DFT results

Within DD-r2SCANH, Mg$_2$OS [Pmmn] is found to have a computed largest eigenvalue gap in the neighborhood of the Fermi level of 5.396 eV and a computed energy gap between occupied and unoccupied states of 5.396 eV.

Within r2SCANh, ordered Si$_{3.5}$Ge$_{2.5}$C [C2] is found to have a computed largest eigenvalue gap in the neighborhood of the Fermi level of 1.134 eV and a computed energy gap between occupied and unoccupied states of 1.134 eV.